When a (10-10) slab of wurtzite copper hydride (12.2 Å thick film) is calculated with DFT (PBEsol), the film thickness measured between the outermost atomic centers is 10.99 Å and the minimum distance between any two atoms is 1.650 Å.

When the (100) surface of ZrHfO4 [I-4m2] (8.0 Å film) is calculated with DFT (PBE) (remark: doubtful), the film thickness measured between the outermost atomic centers is 6.373 Å.